Computed values

tetragonal MnLiAs (P4/nmm), transition: Néel | r2SCAN linear response | Curie-Weiss temperature by linear response -3221 K
monoclinic MgCu2Y2S5 (C2/m) | r2SCAN+rVV10 | energy of formation -1.62 eV/atom